formula	symmetry	system	functional	calculated minimum direct energy gap [eV]
PbCd$_{2}$Se$_{3}$	P3m1	-	GW (G0W0 from r²SCAN)	1.849
Ag$_{4}$S$_{3}$O$_{3}$	P1	+2% (100) biaxial strain, out-of-plane dimension fixed	HSE06	0.900
Ba2RhVO6	Fm-3m	-	PBEsol	0.295
RbMg4As3	P4/mmm	-	HSE03	1.789